Simulation summary

With HSE06, we obtain for Zn4Ta2O9 (P-3c1, No. 165) a calculated energy gap of 4.81 eV.